crystal	space group	theory	net magnetization [μ_B/atom]
KBa2USe5	Immm	r2SCAN+rVV10	0.00
AgCuGaF6	C2/c	r2SCAN+U	0.00
KCePuS4	Imma	r2SCAN+rVV10	0.71
YCo4Au3O12	Im-3	r2SCAN+U	0.00
Ca2Pt2O7	Fd-3m	DFT (r2SCAN)	0.18
CsCuOsBr6	P312	r2SCAN+rVV10	0.22
HgPuRuO6	C2/c	r2SCAN+U	0.00
Ba2Yb(BO3)2Cl	P2_1/m	DFT (r2SCAN)	0.08
La10Bi3Sb3	P-62m	r2SCAN+rVV10	0.20
FePd9Sn2	P4/mmm	DFT (r2SCAN)	0.39
BaGd2PtO5	P4/mbm	DFT (r2SCAN)	0.00
Sc3As2	Pnma	DFT (r2SCAN)	0.17
Y3InN	P6_3/mmc	DFT (r2SCAN)	0.20
La5Pd2In	I4/mcm	DFT (r2SCAN)	0.07
YCd2NpO6	R3	r2SCAN+U	0.20
Li2CeThSe4	P2/m	DFT (r2SCAN)	0.00
Li2V2(PO4)3	P21/c	r2SCAN+U	0.16
WCoPt2	I4/mmm	DFT (r2SCAN)	0.00
Mn5Sb2	Ibam	DFT (r2SCAN)	0.18
HfMnIr2	P4/mmm	DFT (r2SCAN)	0.00
CrTiCl6	C2/c	r2SCAN+U+rVV10	0.00
K2Pa2Te5	Cmce	r2SCAN+rVV10	0.22
PdV2Se2S4	C2/m	r2SCAN+rVV10	0.00
Ba2ZnGa	P2_1/m	DFT (r2SCAN)	0.14